Calculated properties

When Sb substituting for Nb in rock-salt NbC (space group Fm-3m) (1 in 16) is calculated with optB88-vdW (remark: doubtful: it includes the strain energy of another functional's geometry), the substitution energy is 5.74 eV.
When a (001)-oriented Rh2Si surface (space group No. 62) (11.1 Å film) is calculated with HSEsol, the work function is 4.80 eV.